Simulation summary

crystal	symmetry	case	theory	result
CaRh2Si2	I4/mmm, tetragonal	crystal structure from r2SCAN	r²SCAN	⟨vF⟩ 7.13 ×10⁵ m/s
InN	P63mc	slip by 1/3[-12-10] on (10-10), between atomic planes 2.03 Å apart, under 2% tensile biaxial strain in the plane	r²SCAN	length of the slip vector, b 3.618 Å